First-principles data

Within BEEF-vdW, a neutral Pt_Cu center in NbPt5Cu2 [C2/m] (32-atom simulation cell) is found to have a near-Fermi-level density of states (DOS, window half-width ≈ 0.4 eV) of 0.639 states/eV per atom.
Within DFT (r2SCAN), Mg8N4H3F [R-3m] is found to have a heat of formation of -1.0 eV/atom.
Within MACE-MPA-0 (machine-learned potential), a neutral Nb_Al center in Nb2RhAl3 [P6_3/mmc] (36-atom supercell, referenced to the pure elements) is found to have a defect formation enthalpy ΔH_f of 1.4 eV.
Within hybrid DFT (HSE06), a Zr_Hf center (site 1 of 3) in Hf5RuZn4 [P4/mmm] (1 of 20 replaced) (remark: doubtful: it includes the strain energy of another functional's geometry) is found to have a ΔE_sub of -0.2 eV.
Within PET-OMAD-S (machine-learned potential), the (110) cubic dicalcium stannide surface (10.6 Å slab) is found to have a surface energy per unit area of 0.6 J m⁻².
Within hybrid DFT (HSE06), the (110) Ti3MoPt surface [Cmcm] (8.5 Å slab) is found to have a theoretical bandgap of 0.0 eV.
Zr3Ni4Si4 [Immm] was studied in hybrid DFT (HSE06), where its near-Fermi-level density of states (DOS, window half-width ≈ 0.4 eV) equals 0.262 states/eV per atom.
the (110) Nb4Mo surface [I4/m] (10.3 Å slab) was studied in hybrid DFT (HSE06), where its vacuum work function equals 3.7 eV.
Within hybrid DFT (HSE06), Ti3Sn2N5 [C2/m] is found to have a near-Fermi-level density of states (DOS, window half-width ≈ 0.2 eV) of 0.256 states/eV per atom.
A neutral C vacancy in Ta3Nb2CN4 [P3m1] (40-atom cell, from the pure elements) was studied in DFT (PBEsol), where its defect formation enthalpy ΔH_f equals 2.1 eV.
Within DFT (r2SCAN), a neutral As_Al center (site 2 of 2) in ordered In0.375Ga0.25Al0.375As [P222] (32-atom supercell, referenced to the pure elements) is found to have a defect formation enthalpy ΔH_f of 2.7 eV.
the (11-20) InSnBr3 surface [R-3] (7.8 Å slab) was studied in hybrid DFT (HSE06), where its theoretical bandgap equals 2.5 eV.
Within hybrid DFT (HSE06), a neutral Sc-on-Mg antisite (next to 10 Mg and 2 Sc) in Mg7Sc [I4/mmm] (72-atom cell) is found to have a near-Fermi-level density of states (DOS, window half-width ≈ 0.4 eV) of 0.460 states/eV per atom.
A Cl_C center in Hf4TiC2N3 [Immm] (1 of 6 replaced) was studied in AM05 (remark: doubtful: it includes the strain energy of another functional's geometry), where its ΔE_sub equals 2.2 eV.
A Si_C center in Ti6CSb2 [P-62m] (1 of 6 replaced) was studied in SOGGA (remark: doubtful: it includes the strain energy of another functional's geometry), where its ΔE_sub equals -1.1 eV.
the (010) Y6Au5Sn surface [Cmmm] (7.6 Å slab) was studied in vdW-DF2 (remark: doubtful: it includes the strain energy of another functional's geometry), where its surface energy per unit area equals 0.8 J m⁻².